First-principles data

Hf5NbFe4 [P4/mmm], (110) surface, 4.4 Å film by DFT (r2SCAN) → surface formation energy 2.23 J/m^2
CdSeTeZn [I2₁2₁2₁], neutral V_Zn center, 32-atom supercell by hybrid DFT (HSE06) → computed largest Eg near the Fermi energy 1.492 eV, computed highest occupied to lowest unoccupied eigenvalue gap 0.000 eV
N₄NbZr₄ (100) [I4/m], film 3.5 angstroms in thickness by PET-MAD-S 1.6 (machine-learned potential) → surface formation energy 2.29 J/m^2
Pd₃Sn (100) [I4/mmm], film 6.1 angstroms in thickness by hybrid DFT (HSE06) (remark: doubtful: it includes the strain energy of another functional's geometry) → surface formation energy 1.34 J/m^2
CN₃Nb₂Ta₂ (11-20) [P-3m1], film 6.1 angstroms in thickness by DFT (r2SCAN) → density of states N(E) averaged over approximately EF ± 0.2 eV 0.528 states/eV per atom
ZnWN2 [P63mc] by MACE-MPA-0 (machine-learned potential) → G_VRH 81.16 GPa, Hill-averaged Young's modulus 218.8 GPa, elastic constant C11 403.1 GPa, elastic constant C12 183.7 GPa, elastic constant C13 121.1 GPa, elastic constant C33 496.6 GPa
alpha-quartz GeO₂ by hybrid DFT (HSE06) → a 5.065 Å, c lattice constant 5.692 Å, density ρ 4.122 g cm⁻³ [lab value: a = 4.97, c = 5.65 Å (low-quartz structure, hexagonal), density 4.228 g/cm³ (α-quartz type, 298 K)]
ZrCuSi [Pnma] by DFT (r2SCAN) → heat of formation -0.71 eV per atom
Cs₄Mg₂SiSn [Amm2] by PET-OMat-S (machine-learned potential) → compression modulus 11 GPa
BaCaGe₄Rh₆ [P6/mmm] by optB88-vdW (remark: doubtful) → density of states N(E) averaged over approximately EF ± 0.4 eV 0.478 states/eV per atom
MgPbSe₂ [C2/m] by hybrid DFT (HSE06) → computed lowest direct bandgap 1.733 eV
Al₂AsB₄N₅ [R3], neutral V_N center (site 2 of 3), 48-atom supercell by HSE03 → computed largest Eg near the Fermi energy 1.088 eV, computed highest occupied to lowest unoccupied eigenvalue gap 0.573 eV, total magnetic moment per cell 1 μ_B, largest atomic spin magnetic moment 0.108 μ_B
Ag₂AsSe₃ (010) [Imm2], film 6.0 angstroms in thickness by r2SCAN+D4 → surface formation energy 0.34 J/m^2
C₂HfTa₃ [P6₃/mmc], neutral Oᵢ center, 48-atom simulation cell, with respect to the elemental phases by DFT (r2SCAN) → formation energy -4.84 eV
Ni₃Y₂ (110) [Cmce], film 8.8 angstroms in thickness by MS1 → electron work function 3.27 eV
IrSiTa [Pnma], W_Ta center, 1/8 substitution by HSE12 → density of states N(E) averaged over approximately EF ± 0.4 eV 0.184 states/eV per atom
ZrNbMo [Imma], neutral Mo-on-Zr antisite, 36-atom cell by DFT (r2SCAN) → density of states N(E) averaged over approximately EF ± 0.4 eV 0.940 states/eV per atom
Cd₄SeTe₄Zn [Cm] by hybrid DFT (HSE06) → computed lowest direct bandgap 1.462 eV
Mo₆Nb [R-3], neutral V_Nb center, 35-atom supercell by r2SCAN+D3(BJ)-ATM → density of states N(E) averaged over approximately EF ± 0.4 eV 0.592 states/eV per atom
GaTi₃ (111) [Pm-3m], film 11.5 angstroms in thickness by WC → electron work function 3.97 eV
MoNi₅ (10-10) [P-62m], film 15.1 angstroms in thickness by DFT-PBEsol → electron work function 4.89 eV
AlO₃Si [P-31m] by hybrid DFT (HSE06) → conduction-band effective mass 1.13 mₑ
Ba2WO3F4 [Cc], Se substituting for O (site 3 of 3), 1 in 12 by RS-DDH → computed largest Eg near the Fermi energy 4.870 eV, computed highest occupied to lowest unoccupied eigenvalue gap 4.870 eV
GeSSe, sheet by hybrid DFT (HSE06) (remark: doubtful) → ionization energy 5.16 eV